Calculations on the gas-phase oxidative addition RhCl(CO) + Si2H6 → Rh(SiH3)2Cl(CO) with PBE0-D3(BJ) on a saddle from the learned potential OrbMol-v2 (remark: not checked against measurements; DFT didn't confirm this saddle) yield a transition-state electronic energy relative to the separated reactants (triplet path, step 2 of 2) of -43.2 kJ/mol.